Computed values

LDA run on hexagonal ordered WS0.5Se1.5 (P-6m2) (remark: doubtful: it includes the strain energy of another functional's geometry) finished: formation energy = -0.65 eV/atom